DFT results

single iridium adatom on Ir(111) under a 3% biaxial compressive strain by r2SCAN+rVV10 => nearest-neighbour distance to Ir at the preferred adsorption site 2.47 angstrom, vertical adatom height in the most favourable adsorption site, referenced to the clean surface's outermost atom 2.01 angstrom, q$_{Bader}$ at the most stable adsorption site -0.04 e, adatom local spin magnetic moment, magnitude, by Hirshfeld analysis at the energetically most favorable site 0.50 Bohr magnetons, energy of the hcp hollow relative to the fcc hollow 0.084 eV